First-principles data

Q: What does DFT-PBE give for the (1 1 1) surface of Pa3U (space group Pm-3m, cubic)?
A: The work function is 3.40 eV.

Q: What does DFT-r2SCAN give for the (001) surface of RbIr2B2 (space group I4/mmm)?
A: The work function is 1.41 eV.

Q: What does DFT-r2SCAN give for the (1 1 0) surface of LuNi2Ga (space group Fm-3m, cubic) (treated as non-magnetic)?
A: The work function is 3.37 eV.

Task: estimate the DFT-PBE result for the (221) surface of Th3Si (space group Pm-3m).
Answer: work function 3.04 eV

Q: What does r2SCAN+rVV10 give for the (0001) surface of Zr2Nb2Tl2C3 (space group P-3m1)?
A: The work function is 4.41 eV.

Q: What does r2SCAN+rVV10 give for the (0 0 1) surface of Hf7Rh8Hg3Cd2 (space group P4/mmm, tetragonal) (alternative termination)?
A: The work function is 4.57 eV.

Q: What does DFT-r2SCAN give for the (0 0 1) surface of Ba2PdAu (space group P2_1/m, monoclinic)?
A: The work function is 1.94 eV.

Task: estimate the DFT-r2SCAN result for the (101) surface of ThRhGe (space group Pnma).
Answer: work function 2.72 eV

Q: What does DFT-r2SCAN give for the (0 4 1) surface of CaPdH (space group Cmcm, orthorhombic)?
A: The work function is 3.26 eV.

Q: What does DFT-PBE give for the (11-20) surface of ThNi2 (space group P6/mmm, hexagonal) (treated as non-magnetic)?
A: The work function is 3.76 eV.

Q: What does DFT-r2SCAN give for the (1 0 0) surface of Nd2AuSi3 (space group Imm2, orthorhombic)?
A: The work function is 3.38 eV.

Q: What does r2SCAN+rVV10 give for the (0 0 1) surface of Na2Sc4Pd5 (space group I4/mmm, tetragonal)?
A: The work function is 2.63 eV.